DFT results

r2SCAN gives ZrTaAl intermetallic (Imma, #74) a colour CIELAB (L*) of 79, a colour CIELAB (a*) of 0.00, a colour CIELAB (b*) of 2 and a colour CIELAB (C*) of 2.
r2SCAN gives calcium cerium plutonium nitride (CaCe2PuN4) (Imma, #74) a formation energy of -1.6 eV/atom.
r2SCAN+U gives silver lead neptunium chloride (Ag2PbNpCl8) (P-1, #2) a field gradient Vzz (Ag) of -7.63 ×10²¹ V/m², a field gradient's asymmetry (Ag) of 0.71, a field gradient Vzz (Pb) of -21.9 ×10²¹ V/m² and a field gradient's asymmetry (Pb) of 0.72.
r2SCAN+rVV10 gives Cu3SeI (P1, #1) an electron mass (at 10° from a) of 0.19 m_e, an electron mass (at 20° from the normal to the ac plane) of 0.26 m_e and an electron mass (at 17° from the normal to the ab plane) of 0.46 m_e.